DFT results

anti-NiAs-type NbN, As on the Nb site (As<sub>Nb</sub>), 1 in 24; HSE06; density of states within about 0.4 eV of the Fermi energy 0.136 states/eV per atom
CuAu-type NbIr, Sc on the Ir site (Sc<sub>Ir</sub>), 1 in 16; HSE06; density of states within about 0.4 eV of the Fermi energy 0.567 states/eV per atom
monoclinic Ag7 Al5 Y1 [C2], neutral Ag-on-Al antisite (Ag<sub>Al</sub>) (site 2 of 3), 26-atom cell; AM05; density of states within about 0.4 eV of the Fermi energy 0.324 states/eV per atom
hexagonal Al6 Ca1 Pd4 [P-6m2], neutral Pd self-interstitial (Pd<sub>i</sub>), 33-atom cell; BEEF-vdW; density of states within about 0.4 eV of the Fermi energy 0.329 states/eV per atom
Au7Sb3 [P-1], neutral Sb vacancy (8-fold site), 30-atom cell; GGA-PBEsol; density of states within about 0.4 eV of the Fermi energy 0.383 states/eV per atom
Pd5Al3 [P63/mcm], neutral Xe interstitial, 32-atom cell; rSCAN; density of states within about 0.4 eV of the Fermi energy 0.279 states/eV per atom
full-Heusler FeCo<sub>2</sub>Ga, Cd on the Fe site (Cd<sub>Fe</sub>), 1 in 8; GGA-PBEsol; density of states within about 0.4 eV of the Fermi energy 0.536 states/eV per atom; spin polarization near the Fermi level -4.59 %; total spin magnetic moment of the cell 34.38 μB; highest spin magnetic moment among all atomic sites 2.778 μB
rhombohedral Ir3 V1 Y2 [R-3m], Ta on the vanadium site (Ta<sub>V</sub>), 1 in 4; r²SCAN; density of states within about 0.4 eV of the Fermi energy 0.542 states/eV per atom